Computed values

RaCo2F6 (#162) was studied in r2SCAN+U, where its formation energy per atom equals -2.9 eV atom⁻¹. Within DFT-r2SCAN, Sc6RhIn2 (#189) (remark: metallic, and in good metals electrons carry most of the heat) is found to have a K/μ of 2.02, a P-wave velocity VP of 4.98 km s⁻¹, a transverse acoustic velocity of 2.72 km s⁻¹, a mean sound velocity vm of 3.04 km s⁻¹, a Debye temp. of 320 K and an amorphous limit of the lattice thermal conductivity of 0.73 W/(m K). ScPt6Zn (#123) was studied in DFT-r2SCAN, where its bulk elastic modulus equals 227 GPa. Within r2SCAN+U, MgMnO2 (#166) is found to have a rigidity modulus of 94.0 GPa, a Young modulus of 236 GPa, a Poisson coefficient of 0.26, a ρ of 4.55 g/cm3, a bulk modulus −V(∂P/∂V) of 162 GPa and a universal anisotropic index of 0.18. TiVW2 (#71) was studied in DFT-r2SCAN, where its Ti-3d N(EF) per eV per Ti atom equals 1.17, its V-3d N(EF) per eV per V atom equals 1.10 and its W-5d N(EF) per eV per W atom equals 0.50. AlSnO3 (#162) was studied in r2SCAN with spin–orbit coupling, where its valence-band spin splitting equals 0.00 meV, its spin-splitting parameter α of the valence band equals 0.00 eV Å, its conduction-band spin splitting equals 0.00 meV and its conduction-band spin-splitting constant α equals 0.00 eV Å. Mo(S2O5)(SO4) (#9) was studied in r2SCAN+U, where its electron band mass equals 4.80 m₀. Within DFT-r2SCAN, Cu2Zn3 (#164) is found to have a ρλ figure of merit along the worst transport axis of 7.80 ×10⁻¹⁶ Ω m².